With PBEsol on HSE06 geometries, we obtain for the model's 5 In atoms bonded to six O in the amorphous InGa3Zn2O8 in a stack of amorphous Al2O3/amorphous InGa3Zn2O8 heterostructure (remark: atoms' shifts narrowly missed their lab check; one small model of the interface) an average In 3d binding-energy shift in the initial-state approximation, referenced to the mean of the indium atoms inside the amorphous InGa3Zn2O8 of -0.06 eV, a minimum initial-state In 3d core-level shift relative to the mean line inside the amorphous InGa3Zn2O8 of -0.36 eV and a highest initial-state In 3d binding energy shift with respect to the average inside the a-InGa3Zn2O8 of 0.32 eV.

With transition-state theory on optB88-vdW//r2SCAN+rVV10, we obtain for the reaction [C2H3O2]* + Hf(NEtMe)4 → NEtMe* + [C2H3O2]Hf(NEtMe)3 (Hf(NEtMe)4 = tetrakis(ethylmethylamido)hafnium) at a full inhibitor layer of acetic acid (bound by AcOH + OH* → C2H3O2* + H2O; 3.4 per nm²), less one molecule per cell, on amorphous SiO2 with 4.1 OH per nm² (1.45 nm² cell, gas at 10 Pa) (remark: not checked against measurements; from a constrained structure, not a true saddle; one patch of a glass that a learned potential made; the slab has a lower form; with estimated vibrations) a log10 of the site-normalized net reaction rate in s⁻¹ at 150 °C, with competing channels neglected of -1.6, a log10 of the site-normalized net reaction rate in s⁻¹ at 250 °C, with competing channels neglected of -2.8 and a log10 of the site-normalized net reaction rate in s⁻¹ at 350 °C, with competing channels neglected of -3.6.